DFT results

Y₂InSn (space group P4/mmm) was studied in r²SCAN, where its permittivity at 633 nm (ε1) equals 1.6 and its permittivity at 633 nm (ε2) equals 19.
Within r²SCAN, Ba₂MgAu₄In₃ (space group P4̄m2) is found to have a permittivity at 633 nm (ε1) of -8.8 and a permittivity at 633 nm (ε2) of 18.
NdRhSi₂ (space group Cmcm) was studied in r²SCAN, where its permittivity at 633 nm (ε1) equals 1.8 and its permittivity at 633 nm (ε2) equals 13.
Within r²SCAN, BaAg₄Zn₄ (space group I4/m) is found to have a permittivity at 633 nm (ε1) of -15 and a permittivity at 633 nm (ε2) of 13.
Within r²SCAN, TiZn₂Ga (space group P4/mmm) is found to have a permittivity at 633 nm (ε1) of 6.7 and a permittivity at 633 nm (ε2) of 18.
ErCo₄B (space group P6/mmm) was studied in r²SCAN, where its permittivity at 633 nm (ε1) equals -6.0 and its permittivity at 633 nm (ε2) equals 24.
CaYNi₄Si₄ (space group P4/mmm) was studied in r²SCAN, where its permittivity at 633 nm (ε1) equals -3.2 and its permittivity at 633 nm (ε2) equals 8.9.
Ca₂RhPt₃Sn₄ (space group P4̄m2) was studied in r²SCAN, where its permittivity at 633 nm (ε1) equals -11 and its permittivity at 633 nm (ε2) equals 16.